DFT results

Ag2InBS4(100) [No. 82], 13.9-Å-thick slab by MS0 => ionization potential (IP) 5.31 eV